Computed values

| formula | symmetry | case | theory | remark | result |
|---|---|---|---|---|---|
| Si0.5Ge0.5(100)-(2×1), with one H on each dimer atom | - | O atom (in C4H10AlO; bonded to C and Al) of the adsorbed product of the step Si-H* + AlMe2(OiPr) → Si-AlMe(OiPr)* + CH4, coverage 0.82 per nm² | HSE06 ΔSCF on r2SCAN+rVV10 geometries | its lab check passed, but had no case like this; one random arrangement of the alloy; the product may have lower forms | O 1s binding energy (referenced to the vacuum level of the adsorbate-free surface, calibrated to one measured line) 535.68 eV |
| SiH2I2* → SiH2I* + I* on CoSi2(111), Si-terminated, 1.8 PF3 nm⁻² precoverage | - | in-plane cell area 1.12 nm² | rev-vdW-DF2 | - | Si–I distance in the transition state, breaking bond 2.67 Å; TS imaginary mode frequency with a frozen slab (absolute value) 97 cm^-1; net Bader charge of the adsorbate at the transition state -0.04 e; zero-point energy correction to the forward activation energy -0.04 eV |
| 4H-CSi | P63mc | magnesium substitutional on silicon next to a missing carbon atom, 4H polytype, charge -2, Cs symmetry, local vibrational mode: the 3rd highest of 3, mostly of atoms other than the defect's Mg, in a phonon gap | PBEsol at r2SCAN's lattice | its lab check passed, but had no case like this | vibrational frequency in the harmonic approximation 665 cm^-1 |
| Ge4Se3S | P-1 | interstitial Mn, an ordered alloy | r2SCAN+rVV10 with HSE06 band edges | a lower state may be missing | no-phonon line energy for electron trapping by the defect in charge state +2 0.79 eV |
| amorphous mixed oxide of indium, gallium and zinc in the atomic proportions 2:3:1 | - | O atom (bonded to 1 In, 2 Ga and 1 Zn at 1.98 to 2.12 Å), non-defective cell, melt-quench realization 6 | HSE06 on r2SCAN geometries | such values missed their lab check; a learned potential made the glass | oxygen-17 quadrupolar coupling C_Q -1.48 MHz |
| gaseous HfEt | - | name: ethylhafnium | binary-encounter-Bethe (BEB) theory on G0W0 levels//ωB97X-D3(BJ) | not checked against measurements | total ionisation cross section σ_ion for 8 eV electrons 1.19 Å²; total ionisation cross section σ_ion for 10 eV electrons 2.66 Å²; total ionisation cross section σ_ion for 12 eV electrons 4.05 Å²; total ionisation cross section σ_ion for 15 eV electrons 5.99 Å²; total ionisation cross section σ_ion for 20 eV electrons 8.83 Å²; total ionisation cross section σ_ion for 30 eV electrons 12.0 Å² |
| an O vacancy near the interface of GeO2 on Ge(111) | - | 1.4 Å into the amorphous GeO2 from interface 1, at a site bonded to 2 Ge | DFT-HSE06 | one site in one model; shallow levels aren't counted | equilibrium charge state for any Fermi level position in the Ge gap 0.00 e |
| O-vacancy defect with NH added, near the a-SiO2/a-InGaZnO4 heterointerface | - | within non-crystalline InGaZnO4, 2.2 Å from interface no. 1 | DFT-HSE06 | one site in one model; a lower structure may be missing; includes a wider rearrangement of the stack; not checked against measurements | NH-radical binding energy (bound if >0), q = +2 before and after binding 2.30 eV |
| stibnite S3Sb2 | Pnma | sodium in an interstitial position | DFT-HSE06 | the carriers may be the host's own; a lower state may be missing; a further charge may be stable; this method missed its lab check | only thermodynamically stable charge state 1 e |
| N2 on EtCp-precovered Ir(111) (1.9 EtCp/nm²) | - | in-plane cell area 1.61 nm² | optB88-vdW//rev-vdW-DF2 | the same calculation in rev-vdW-DF2 missed its lab check on clean surfaces | adsorption energy (negative values indicate binding) -0.51 eV |
| dangling bond of Si3≡Si• type near the Si(001)/Si2N2O interface | - | 1.0 Å into the Si from interface 2, total charge 0, reaction: Si• + HF → Si-F + H | RPBE | one path at one site in one model; not checked against measurements | energy of the separated products relative to the separated reactants 0.96 eV |
| amorphous InGaZnO4 slab bearing 6.9 OH per square nanometer of surface | - | band of the antisymmetric Ga-O stretch of OH bonded to Ga and W (mixed with the skeletal bend at W bonded to four F and three O; symmetric W-O stretch of OH bonded to Ga and W; one mode per cell) at the reacting site after the step O-WF5* + H2O → O-WF4(OH)* + HF (earlier: WF6 binds at O-H and loses F as HF), in-plane cell area of 1.2 nm² | r2SCAN+rVV10 | one small patch, and a learned potential made the glass; the product may have lower forms | average length of the stretching bonds 1.954 Å; bond-parallel Cartesian force constant k_∥ between the two bonded atoms 7.3 eV/Å²; share of the assigned vibration in the band 42 % |